Compound & System & Functional & Remark & Result \\
\hline
OH-terminated amorphous Al2O3 (7.2 OH nm⁻²) & surface Al atom (bonded to 5 O, and to O of the adsorbate; 1.9 Å below the adsorbate-free surface's top heavy atom) beside intact adsorbed tBuCOOH, coverage 0.90 per nm² & HSE06 ΔSCF on r2SCAN+rVV10 geometries & one small patch, and a learned potential made the glass; the surface is metastable, as it has a lower form; its calibration, in a metal, may not carry over & binding energy Eb of the aluminum 2p3/2 level with respect to the vacuum level of the surface without adsorbates (calibrated to one measured line) 79.99 eV \\
AlN(10-10) with one NH2 adsorbed at each top-layer Al site and one H at each top-layer N site & Al atom (in CH3Al; bonded to C, and to 3 N of the surface) of the adsorbed product of the step N-H* + N-AlMe2* → (N)2AlMe* + CH4 (earlier: AlMe3 monomer binds at N-H and loses Me as CH4), coverage 1.08 per nm² & PBEsol ΔSCF on r2SCAN+rVV10 geometries & its lab check passed, but had no case like this; its calibration, in a metal, may not carry over; the product may have lower forms & binding energy Eb of the aluminum 2p3/2 level with respect to the vacuum level of the surface without adsorbates (calibrated to one measured line) 77.39 eV \\
clean NiAl(110) & surface Al atom (bonded to 6 Ni and 2 Al, and to O of the adsorbate; 0.2 Å above the adsorbate-free surface's top heavy atom) beside intact adsorbed EtCOOH, coverage 1.08 per nm² & r2SCAN ΔSCF on r2SCAN+rVV10 geometries & its lab check passed, but had no case like this; its calibration, in a metal, may not carry over & aluminum 2p3/2 electron binding energy below the Fermi level after calibration against a single experimental peak 72.92 eV \\
clean RuAl(110) & surface Al atom (bonded to 6 Ru and 4 Al, and to Br of the adsorbate; 0.1 Å below the adsorbate-free surface's top heavy atom) beside reacted HBr (split into Br (on Al and Ru) and H (on Ru)), coverage 1.00 per nm² & r2SCAN ΔSCF on r2SCAN+rVV10 geometries & its lab check passed, but had no case like this; its calibration, in a metal, may not carry over; other products may be lower & aluminum 2p3/2 electron binding energy below the Fermi level after calibration against a single experimental peak 72.50 eV \\